Calculated properties

* Pd3CuZn2 (space group Cmmm): r²SCAN reflectance at 450 nm 53 %, reflectance at 550 nm 57 %, reflectance at 633 nm 61 %, reflectance at 650 nm 62 %
* Y3Zn2 (space group P4/mmm, No. 123): r²SCAN modulus of rigidity 32.3 GPa, E 81.1 GPa, Poisson coefficient 0.26, mass density 5.30 g/cm^3, hydrostatic bulk modulus 55.6 GPa, universal anisotropy 0.33